r²SCAN predicts that vacant In site near the boundary between Al<sub>2</sub>O<sub>3</sub> and In<sub>0.5</sub>Ga<sub>0.5</sub>As(110) (7.0 Å into the In0.5Ga0.5As from interface 2, the lower (110) face of In0.5Ga0.5As against Al2O3, at a site bonded to 4 As) (remark: one site in one model; one charge is only metastable; the same calculation in HSE06 missed its lab check) has an energy of the -2/-3 transition level relative to the valence-band edge of In<sub>0.5</sub>Ga<sub>0.5</sub>As of 0.40 eV.

r2SCAN with HSE06 band edges gives B on O's site in rutile GeO2 (P42/mnm) (with the pure elements as reservoirs) (remark: not checked against measurements) a favored charge state for the Fermi level at the gap center of 3 e.